Crystal, Functional, Field gradient Vzz (Li) [×10²¹ V/m²], Field gradient's asymmetry (Li), Quadrupole coupling size (Li) [MHz], Highest NQR line (Li) [MHz], Field gradient Vzz (Y) [×10²¹ V/m²], Field gradient's asymmetry (Y)
monoclinic LiYO2, DFT (r2SCAN), 0.37, 0.86, 0.357, 0.199, -1.62, 0.98